DFT results

| formula | space group | functional | remark | result |
|---|---|---|---|---|
| BaMo<sub>2</sub>O<sub>4</sub>(PO<sub>4</sub>)<sub>2</sub> | No. 14 | HSE06 | - | calculated band gap 4.49 eV |
| V2SiC | P63/mmc | r2SCAN with the coupling to phonons | - | γ (r2SCAN) 5.70 mJ/(mol K²) |
| Cu<sub>2</sub>ZnSiSe<sub>2</sub>S<sub>2</sub> | No. 5 | r2SCAN+rVV10 | without LO-TO splitting | highest phonon wavenumber at q = 0 (without LO–TO splitting) 485 cm⁻¹ |
| Sr3In3Ga2 | Cmcm | r2SCAN | - | volume 28.8 A^3/atom |
| tetragonal erbium phosphate | - | r2SCAN | - | theoretical density 6.24 g/cm3; energy relative to competing phases -183 meV per atom |
| Cu<sub>2</sub>SiTe<sub>2</sub>Se | No. 36 | HSE06 | - | calculated band gap 1.01 eV |
| Sc<sub>3</sub>Ni<sub>2</sub>In<sub>3</sub> | No. 189 | r2SCAN | - | phonon-limited resistivity at 300 K along the most conductive direction (r2SCAN) 18.89 μΩ cm; r2SCAN electrical resistivity anisotropy ratio (max/min) 2.87; phonon contribution to the resistivity at 77 K (Ziman formula, r2SCAN meta-GGA) 5.70 μΩ cm; temperature coefficient of the phonon-limited resistivity at 300 K in r2SCAN 0.357 % per K; Drude momentum relaxation time at T = 300 K calculated with r²SCAN 9.3 fs; unscreened plasma frequency ω<sub>p</sub> from the r²SCAN functional 3.97 eV |
| Fe<sub>7</sub>InN<sub>2</sub> | No. 225 | r2SCAN, with independent particles | - | extinction coefficient k of the film at 193 nm 2.23; thin-film refractive index (n) at λ = 193 nm 1.41; absorber thickness for OD = 3 at λ = 193 nm 49 nm |